Within r2SCAN+rVV10, the band of the twist of SiH2 bonded to Ge and Si (one mode per cell) at the reacting site before the step SiH2* → SiH* + H* (bridging neighbouring atoms of two dimers in one row (Si and Ge)) on otherwise adsorbate-free Si(001)(2×1) (A_cell = 2.4 nm²) is found to have a harmonic wavenumber of 586 cm⁻¹ and a harmonic band position after H → D exchange of 428 cm⁻¹. the gas-phase reaction InH2(NEt2) → InH2(NHEt) + C2H4 was studied in CCSD(T)//PBE0-D3(BJ) (remark: not checked against measurements), where its ΔH_rxn at 298 K equals 71.3 kJ/mol. Within PBEsol, layered hexagonal (held flat) GaN with Zn on 25% of the cation sites and Si on 25% of the cation sites (stress-free, one quasi-random Ga24Zn12Si12N48 cell) (remark: not checked against measurements) is found to have an energy relative to the wurtzite phase of 457.8 meV per formula unit. a short-circuited TiN(111)/Al0.67Sc0.33N(0001)/TiN(111) capacitor with a wurtzite film and Ti-terminated electrodes (8 cation planes thick, ordered alloy with zigzag chains of the rarer cation, rock-salt TiN strained to fit the film, abrupt single-domain model, with 1 N added for each outermost cation at its top interface, polarized away from the top interface) was studied in r2SCAN+rVV10 (remark: not checked against measurements; the electrode is strained by up to 5.6%; an electrode reconstructed), where its electron barrier shift ΔΦ_e at the upper interface (nonstoichiometric minus stoichiometric) equals 1.34 eV.